When arsenic at the silicon position in wadsleyite (Mg2SiO4) in Imma (1 in every 4 substituted) is calculated with HSE06 (remark: doubtful: two programs disagree under PBEsol), the substitutional energy is 6.51 eV.
When nickel at the zinc position in Y4Au3Zn in P4/mmm (1 in every 4 substituted) is calculated with SevenNet-l3i5 (machine-learned potential), the substitutional energy is 0.29 eV.
We ran optB88-vdW on iridium at the platinum position in YbPt3 in Pm-3m (1 in every 24 substituted) (remark: doubtful: it includes the strain energy of another functional's geometry) and found that its substitutional energy is 0.97 eV.
We ran LDA on bromine at the iodine position in AuI in Fddd (1 in every 16 substituted) (remark: doubtful: it includes the strain energy of another functional's geometry) and found that its substitutional energy is -0.08 eV.
We ran HSE06 on lead at the bismuth position in MnBiNbO5 in P1 (1 in every 4 substituted) and found that its substitutional energy is 0.14 eV.
We ran r²SCAN+D3(BJ)-ATM on platinum at the indium position in thortveitite-type In2Si2O7 (1 in every 6 substituted) and found that its substitutional energy is 5.29 eV.
When Cu substituting for Pt in BaPtGe3 in I4mm (1 in 5) is calculated with r²SCAN+rVV10, the substitutional energy is 1.54 eV.
We ran r2SCAN on rhenium at the copper position in Cu3Sn in P63/mmc (1 in every 18 substituted) and found that its substitutional energy is 1.77 eV.
We ran HSE06 on barium at the lanthanum position in LaScGeO5 in C2/c (1 in every 4 substituted) and found that its substitutional energy is 3.92 eV.
When tellurium at the selenium position in β-InSe (1 in every 16 substituted) is calculated with vdW-DF2 (remark: doubtful: it includes the strain energy of another functional's geometry), the substitutional energy is 0.41 eV.
When antimony at the tin position (next to 3 Br and 3 I) in Sn3Br2I4 in P-3m1 (1 in every 12 substituted) is calculated with rVV10, the substitutional energy is 1.85 eV.
When As substituting for Sn in rock-salt SnSe in Fm-3m (1 in 16) is calculated with HSE06 (remark: doubtful: the cells may differ in a second way, such as a distortion that only some of them made, so their differences needn't come from the stated change), the substitutional energy is 1.49 eV.
When zinc at the silver position in Au3Ag2Bi3 in P63/mcm (1 in every 8 substituted) is calculated with r2SCAN, the substitutional energy is 0.05 eV.
We ran r2SCAN on phosphorus at the sulfur position (next to 1 Cu and 3 In) in CuInS2 in R3m (1 in every 14 substituted) and found that its substitutional energy is 0.37 eV.
When antimony at the sulfur position (3-fold site) in K2SrZn2S4 in C2/m (1 in every 24 substituted) is calculated with PBEsol, the substitutional energy is 2.85 eV.
When Al substituting for Sn (site 1 of 4) in Sn2SSe3 in P3m1 (1 in 12) is calculated with r²SCAN+D3(BJ), the substitutional energy is -0.32 eV.